{"compound": "C19H17N", "space_group": "P21", "method": "r2SCAN+rVV10", "G [GPa]": 3.2, "Young's modulus [GPa]": 8.7, "Poisson's ratio σ": 0.36, "volumetric mass density [g cm⁻³]": 1.27, "K [GPa]": 9.4, "universal anisotropy index A^U": 3.5}